DFT results

1. Li₂Po (Fm3̄m, #225): r²SCAN+rVV10 energy of formation -0.98 eV/atom
2. CaFe3Al9 (C2/m): DFT-r2SCAN energy of formation -0.27 eV/atom
3. Ti₃Al₂Sn (Cmmm, #65): DFT-r2SCAN energy of formation -0.41 eV/atom
4. Ba₂Pd₃AuGe₄ (P4̄m2, #115): DFT-r2SCAN energy of formation -0.63 eV/atom
5. Ba₂AuAl₇ (P4̄m2, #115): DFT-r2SCAN energy of formation -0.36 eV/atom
6. Na₄Fe₃AlO₈ (P1, #1): r²SCAN+U energy of formation -2.06 eV/atom
7. RuCuZn₂ (Fm3̄m, #225): DFT-r2SCAN energy of formation -0.05 eV/atom
8. LiTlNd₂Mo₄O₁₆ (C2/c, #15): DFT-r2SCAN energy of formation -2.52 eV/atom
9. Co₃Ni (I4/mmm, #139): DFT-r2SCAN energy of formation 0.00 eV/atom
10. Pt₆Zn₅Al (Immm, #71): DFT-r2SCAN energy of formation -0.72 eV/atom
11. LaCrN2 (Cmce): DFT-r2SCAN energy of formation -1.10 eV/atom
12. Ca₃Zn₂Si₄ (C2/m, #12): DFT-r2SCAN energy of formation -0.51 eV/atom
13. Na₂LaPuO₆ (P2₁/c, #14): DFT-r2SCAN energy of formation -2.64 eV/atom
14. Li3BaP2 (C2/m): DFT-r2SCAN energy of formation -0.96 eV/atom
15. Hf₅Pd₃ (P4/mmm, #123): DFT-r2SCAN energy of formation -0.53 eV/atom
16. CaCuN (Cmcm, #63): DFT-r2SCAN energy of formation -0.58 eV/atom
17. ice XI (H₂O): r²SCAN+rVV10 energy of formation -1.06 eV/atom; vs observed: H2O (ice, P63/mmc): formation enthalpy = -292.72 kJ/mol, or -1.0113 eV/atom (298 K)
18. TlSrTiCl₆ (Cc, #9): r²SCAN+U+rVV10 energy of formation -2.04 eV/atom
19. Rb4NaCr3Br12 (Im-3m): r²SCAN+U+rVV10 energy of formation -1.48 eV/atom
20. Ca₂Mg₃Ag (P6₃/mmc, #194): DFT-r2SCAN energy of formation -0.18 eV/atom
21. Pt₂ZnIn₂ (Immm, #71): DFT-r2SCAN energy of formation -0.56 eV/atom
22. YFeBC (P4/nmm, #129): DFT-r2SCAN energy of formation -0.40 eV/atom
23. MnPd₂Cu₃ (Fddd, #70): DFT-r2SCAN energy of formation -0.20 eV/atom
24. Zr₁₀GeBi₆ (P3̄1m, #162): DFT-r2SCAN energy of formation -0.55 eV/atom